crystal, symmetry, system, functional, remark, result
gas-phase dissociation ZnEtBr⁺ → ZnEt⁺ + Br, -, -, ωB97M-V//ωB97X-D3(BJ), not checked against measurements, ΔE_diss(0 K) 1.63 eV
hydroxylated α-Al2O3(0001) (15.3 bridging OH/nm²), -, "surface Al atom (bonded to 6 O, and to Al of the adsorbate; 3.1 Å below the adsorbate-free surface's top heavy atom) beside the adsorbed product of the step O-H* + (O)2AlCl* → (O)3Al* + HCl (earlier: AlCl3 monomer binds at O-H and loses Cl as HCl, then the grafted group loses Cl as HCl to another O-H), adsorption density 0.73 nm⁻²", r2SCAN ΔSCF on r2SCAN+rVV10 geometries, "its lab check passed, but had no case like this; the product may have lower forms", XPS chemical shift of Al 2p3/2 from the substrate component 0.12 eV; initial-state term of ΔE_B(Al 2p3/2) relative to the substrate line 0.16 eV; core-hole screening contribution to the Al 2p3/2 BE shift relative to the substrate signal -0.04 eV
a 3-atom Mo cluster on bare bixbyite In2O3(111), -, "lowest form found, including any reaction with the surface", DFT-PBEsol, "the same calculation in r2SCAN+rVV10 missed its lab check; it reacts with the surface, and a lower structure may well be missing", energy gain per atom on clustering of isolated adatoms (positive if clustering is favorable) -0.22 eV; energy per atom relative to the bulk metal 0.86 eV; binding energy per atom relative to free atoms (positive = bound) 6.26 eV
"aqueous conversion of [Cu(C3H3O4)(H2O)4]⁺ (square pyramidal, doublet, ligand bound by 1 carboxyl O, protonated at carboxyl O) to [Cu(C3H3O4)(H2O)3]⁺ (square pyramidal, doublet, ligand bound by 2 carboxyl O, protonated at carboxyl O)", -, "balanced by liquid water; ligand, in any protonation state: malonate", ωB97M-V/SMD//B3LYP-D4 with no outer waters, not checked against measurements, standard Gibbs energy change at 25 °C -2.3 kJ/mol
"amorphous multicomponent oxide with In, Ga and Zn cations in a mole ratio of 1:3:6", -, "O atom (bonded to 1 In, 1 Ga and 2 Zn at 1.87 to 2.24 Å) (the higher in coupling of 2 such), quenched, defect-free, sample ID 3", r2SCAN with semicore states, such values missed their lab check; a learned potential made the glass, ¹⁷O quadrupole coupling constant (C_Q) 2.81 MHz
Cu2O, Pn-3m, "Na migration by the interstitial mechanism, path: the lowest for long-range travel, charge +1", DFT-r2SCAN, not checked against measurements, "E_m(ΔV/V_0 = -1.5%, hydrostatic strain) 0.132 eV; E_m(ΔV/V_0 = +1.5%, hydrostatic strain) 0.163 eV; migration energy at +2% biaxial strain in the (001) plane for the most favorable orientation 0.159 eV; lowest migration barrier over all orientations with uniaxial stress along [110] giving -1% strain 0.167 eV; lowest migration barrier over all orientations with uniaxial stress along [110] giving +1% strain 0.173 eV"
amorphous indium-zinc oxide (5:1 In:Zn), -, "In atom (bonded to 5 O and 1 H; to 5 O without the defect; 2.33 Å from the defect) at interstitial H (charge -1; as H on metal; nearest metals In at 1.9 Å, In at 2.3 Å, Zn at 2.6 Å, Zn at 2.9 Å and In at 3.2 Å)", DFT-r2SCAN, "such values missed their lab check, which had only other elements; a learned potential made the glass; usually not the lowest form at this charge", indium-115 quadrupolar coupling C_Q -233 MHz; asymmetry parameter η of the electric field gradient tensor 0.85
amorphous InGaZnO4 with 6.9 OH per 100 Å² of surface, -, "MoO2Cl2 adsorbed on a full inhibitor layer of aniline (bound by aniline + OH* → C6H6N* + H2O; 4.3 per nm²), surface cell area 1.16 nm²", transition-state theory on HSE06-D3(BJ)//r2SCAN+rVV10, not checked against measurements; one patch of a glass that a learned potential made; the slab has a lower form; with estimated vibrations, Arrhenius E_des for intact molecular desorption at 400 °C 0.58 eV; base-10 logarithm of the rate constant for desorption of the intact molecule in s⁻¹ at 250 °C 10.8; base-10 logarithm of the rate constant for desorption of the intact molecule in s⁻¹ at 400 °C 12.1; base-10 logarithm of the rate constant for desorption of the intact molecule in s⁻¹ at 550 °C 12.8
free-standing wurtzite (P6_3mc) AlN(0001) slab with 10 cation layers, -, "2 by 2 cell, the positive face taking up 3 F⁻ and the negative face the same number of H⁺ for every 33 Å²", r2SCAN+rVV10, not checked against measurements, percentage change from bulk in the separation of cation layers 1 and 2 (labelled from the positively polarised face) 0.4 %; percentage change from bulk in the separation of cation layers 2 and 3 (labelled from the positively polarised face) 0.5 %; percentage change from bulk in the separation of cation layers 3 and 4 (labelled from the positively polarised face) 0.4 %; percentage change from bulk in the separation of cation layers 4 and 5 (labelled from the positively polarised face) 0.4 %; percentage change from bulk in the separation of cation layers 5 and 6 (labelled from the positively polarised face) 0.3 %; percentage change from bulk in the separation of cation layers 6 and 7 (labelled from the positively polarised face) 0.3 %
HfZrO4, Pc, "Mg on Hf's site next to interstitial H, polar orthorhombic phase, Hf and Zr in alternate (001) planes, charge -1, atom: Mg with 7 O at 2.06 to 2.43 Å, part of the defect", HSE06 ΔSCF on r2SCAN geometries, "such values missed their lab check, which had only other elements; the frozen core may make Mg's shifts 10 to 20% too large", ΔE_B(Mg 2p) relative to Mg_Hf (q = -2) 0.21 eV
Ir, Fm-3m, "in tension along [210], other stresses relaxed", DFT-r2SCAN, -, lateral strain ε_lat normal to the plane containing the load axis and [001] at 1% longitudinal tensile strain -0.2 %; lateral strain ε_lat normal to the plane containing the load axis and [001] at 2.5% longitudinal tensile strain -0.4 %; lateral strain ε_lat normal to the plane containing the load axis and [001] at 5% longitudinal tensile strain -0.8 %; lateral strain ε_lat normal to the plane containing the load axis and [001] at 7.5% longitudinal tensile strain -1.1 %
suspended 4-cation-layer-thick TiO2 membrane cut parallel to the (101) plane of anatase (I41/amd), -, "cell: 2×1, cell area: 39 Å², H2O uptake: 2 per face per cell", r2SCAN+rVV10, not checked against measurements, "cation layer 1–2 spacing (surface layer = 1, avg. of both sides) 3.528 angstrom; cation layer 2–3 spacing (surface layer = 1, avg. of both sides) 3.500 angstrom"
C15 LaNi2, -, geometry optimized at the r²SCAN level, DFT-r2SCAN, -, ρ₀λ figure of merit in the constant-mean-free-path approximation 15.8 ×10⁻¹⁶ Ω m²
a free-standing (110) film of 8 cation layers cut from monoclinic (P21/c) HfO2, -, with 3 H2O taken up on each face per 38 Å² cell, LDA on r2SCAN+rVV10 geometries, the same calculation in r2SCAN+rVV10 missed its lab check, "surface energy γ (mean of both faces, relative to the crystal and free H2O at 0 K) -0.67 J/m²; total-energy change on adsorption per H2O added to the pristine slab (negative if stabilizing) -1.880 eV"
dissociation of adsorbed Al(CH2CHCH2)Cl into adsorbed Al(CH2CHCH2) and Cl on the Al/Ni-terminated NiAl(110) surface, -, -, harmonic transition-state theory on rev-vdW-DF2, this method missed its lab check on barriers, "lg(k_fwd/s⁻¹) at 200 °C 5.9; lg(k_fwd/s⁻¹) at 300 °C 7.1; lg(k_fwd/s⁻¹) at 400 °C 8.0; log10 of the site-normalized backward rate constant in s⁻¹ at unit coverages, 300 °C 11.4"
cyclo[CH2CH2CH2CH2CH2](ads) → cyclo[CH2CH2CH2CH2CH](ads) + H(ads) over Si-terminated NiSi2 (111), -, -, rev-vdW-DF2, not checked against measurements, reaction energy at infinite separation of the adsorbed species -0.43 eV
gas-phase reaction VCp2 + NH3 → VCp(NH2) + CpH, -, -, transition-state theory on CCSD(T)//PBE0-D3(BJ), not checked against measurements; the saddle lies below the separated products; the barrier from the reactants' complex may be much higher, log10 of the reaction frequency per molecule (s⁻¹) in 100 Pa of co-reactant at 200 °C -14.6; log10 of the reaction frequency per molecule (s⁻¹) in 100 Pa of co-reactant at 300 °C -11.3; log10 of the reaction frequency per molecule (s⁻¹) in 100 Pa of co-reactant at 400 °C -9.0
lone Al adatom on free-standing Cairo-pentagonal monolayer PdSe2, -, -, DFT-HSE06, "such sites, shapes and spins missed their lab check", net spin magnetic moment (q = -1) 0.0 Bohr magnetons; nearest-neighbour Al–Se distance in charge state -1 2.27 angstrom; net Bader charge of Al in the -1 charge state 2.07 e
"wurtzite AlN doped with 50% Sc on the cation sites, with the dopants aligned in continuous columns along the c axis", -, "supercell of Al24Sc24N48, σ_ij = 0 for all components", DFT-HSE06, the same calculation in r2SCAN+rVV10 missed its lab check; functionals disagree widely, electromechanical coupling factor kt² 39.7 %
BaCuSb, P63/mmc, r2SCAN structure, PBEsol + Boltzmann transport with a constant relaxation time, "the same calculation in r2SCAN missed its lab check on Hall coefficients for a constant mean free path; without dispersion, so weakly bound layers or chains may lie too far apart; it has a gap, or nearly one, in some functional, so may be no metal; the mean Hall coefficient's sign depends on the scattering that is assumed; so anisotropic that a polycrystal's value can lie far from the mean", "ordinary low-field Hall coefficient R_H for B ∥ a at 295 K (negative for electrons) 48.2 ×10⁻¹⁰ m³/C; normal Hall coefficient at 295 K in a weak magnetic field parallel to c (negative for n-type conduction) 238 ×10⁻¹⁰ m³/C; orientation-averaged normal Hall coefficient at 295 K (low field, negative for n-type conduction) 111 ×10⁻¹⁰ m³/C"
amorphous In-Ga-Zn oxide (In:Ga:Zn = 2:3:1), -, "In atom (neighbours O at 2.08, 2.16, 2.21, 2.21, 2.22 and 2.22 Å; nearest metal In at 3.28 Å; 2.65 Å from the defect) at interstitial H (charge +1; as a hydroxyl; nearest metals Ga at 2.4 Å, In at 2.6 Å, In at 2.9 Å, Zn at 3.0 Å and Ga at 3.1 Å)", LAK ΔSCF on r2SCAN geometries, "not checked against measurements; a learned potential made the glass; includes a lasting rearrangement of the glass; without the cell's charged background, about 0.2 eV higher per unit of positive charge", In 3d core-level binding energy shift relative to the In average in the defect-free film -0.21 eV
bare Ru(0001) slab, -, "reaction HfCpCl3 → Hf(C5H5)Cl2* + Cl* (HfCpCl3 = trichloro(cyclopentadienyl)hafnium) at a full inhibitor layer of bis(dimethylamino)dimethylsilane (bound by SiMe2(NMe2)2 → SiC6H17N2* + ½ H2; 1.9 per nm²), 1.57 nm² supercell, gas pressure 10 Pa", transition-state theory on optB88-vdW//r2SCAN+rVV10, "not checked against measurements; from a constrained structure, not a true saddle; the inhibitors move aside, over an unknown barrier; the top may be a constrained point on the way into the layer; with estimated vibrations", "log10(r_net / s⁻¹) per site at 150 °C, competing reactions neglected -8.1; log10(r_net / s⁻¹) per site at 250 °C, competing reactions neglected -6.9; log10(r_net / s⁻¹) per site at 350 °C, competing reactions neglected -6.9"
gaseous Al(CH3CH(CH2)CH3)3, -, -, PBE0-D3(BJ), -, distance from the Al center to the coordinated C atom 1.969 angstrom; intrinsic atomic orbital (IAO) charge on the central Al 1.08 e; partial atomic charge of the central Al by Bader partitioning 2.28 e
extra K atom in borophosphosilicate glass with 3 B and 2 P per 14 Si, -, "+1 charge state, Fermi level at the middle of the gap, averaged over supercells using the most stable site in each", PBEsol on r2SCAN geometries, not checked against measurements; the glass is a bond-switching model, incorporation energy with respect to bulk K -2.48 eV; solution energy (atomic K reference) -3.41 eV